Simulation summary

cubic PtO (Fm-3m, #225) was studied in HSE06 (remark: doubtful: it includes the strain energy of another functional's geometry), where its total energy with respect to the P42/m structure equals 993.4 meV/atom.